LAK with a full core hole on r2SCAN geometries gives an O atom (of a hydroxyl; neighbours Ga at 1.87 Å (which has 5 O), Ga at 1.98 Å (5 O); H at 0.980 Å; 0.98 Å from the defect) at interstitial H (charge +1; as a hydroxyl; nearest metals Ga at 2.4 Å, Zn at 2.5 Å, Ga at 2.6 Å, Ga at 3.0 Å and Ga at 3.1 Å) in amorphous Ga-Zn oxide (Ga:Zn = 2:1) (1 eV broadening, energy scale calibrated to ZnO's measured peak) (remark: such values missed their lab check; a learned potential made the glass) an E$_{onset}$ (O K-edge, σ = 0.25 Mb) of 534.03 eV, a center of gravity of the O K-edge absorption from 528 to 548 eV of 540.04 eV, an oxygen K-edge absorption peak energy (1st of 3 peaks) of 535.4 eV, an energy of the 2nd of 3 maxima in the oxygen K-edge X-ray absorption spectrum of 540.3 eV and an O K-edge absorption peak energy (3rd of 3 peaks) of 545.6 eV.

r2SCAN with a full core hole gives an O atom (neighbours In at 2.14 Å (which has 6 O), In at 2.21 Å (5 O), In at 2.27 Å (5 O), In at 2.36 Å (5 O); 1.92 Å from the defect) at an O vacancy (charge +2; the missing O was bonded to 2 In and 1 Zn; nearest metals In at 1.9 Å, Zn at 2.0 Å, In at 2.2 Å, In at 3.0 Å and In at 3.2 Å) in amorphous ternary oxide containing indium and zinc in a mole ratio of 5 to 1 (spectral broadening 1 eV, measured ZnO peak used as the energy calibration standard) (remark: such values missed their lab check; a learned potential made the glass; the structure isn't a minimum in HSE06) an E$_{onset}$ (O K-edge, σ = 0.25 Mb) of 531.47 eV, a center of gravity of the O K-edge absorption from 528 to 548 eV of 537.85 eV, an oxygen K-edge absorption peak energy (1st of 2 peaks) of 533.1 eV and an energy of the 2nd of 2 maxima in the oxygen K-edge X-ray absorption spectrum of 539.0 eV.

LAK with a full core hole on r2SCAN geometries gives an O atom (neighbours Ga at 1.93 Å (which has 6 O), Ga at 2.02 Å (5 O), In at 2.22 Å (6 O), In at 2.23 Å (6 O); 3.0 Å from the defect) at an O vacancy (charge +2; the missing O was bonded to 2 In and 1 Ga; nearest metals Ga at 2.0 Å, In at 2.2 Å, In at 2.6 Å, In at 3.0 Å and Ga at 3.4 Å) in amorphous In-Ga oxide (In:Ga = 2:1) (1 eV broadening, energy scale calibrated to ZnO's measured peak) (remark: such values missed their lab check; a learned potential made the glass) an E$_{onset}$ (O K-edge, σ = 0.25 Mb) of 531.91 eV, a center of gravity of the O K-edge absorption from 528 to 548 eV of 538.75 eV, an oxygen K-edge absorption peak energy (1st of 3 peaks) of 533.0 eV, an energy of the 2nd of 3 maxima in the oxygen K-edge X-ray absorption spectrum of 534.4 eV and an O K-edge absorption peak energy (3rd of 3 peaks) of 539.6 eV.

LAK with a full core hole on r2SCAN geometries predicts that an O atom (neighbours Ga at 1.85 Å (which has 4 O), Ga at 1.90 Å (5 O), In at 2.13 Å (6 O)) in amorphous ternary oxide containing indium and gallium in a mole ratio of 1 to 2 (quenched structure 6, no defects, broadening of 1 eV, energy axis shifted so the ZnO peak matches experiment) (remark: such values missed their lab check; a learned potential made the glass) has an E$_{onset}$ (O K-edge, σ = 0.25 Mb) of 532.46 eV, a center of gravity of the O K-edge absorption from 528 to 548 eV of 538.66 eV, an oxygen K-edge absorption peak energy (1st of 3 peaks) of 534.3 eV, an energy of the 2nd of 3 maxima in the oxygen K-edge X-ray absorption spectrum of 538.9 eV and an O K-edge absorption peak energy (3rd of 3 peaks) of 541.4 eV.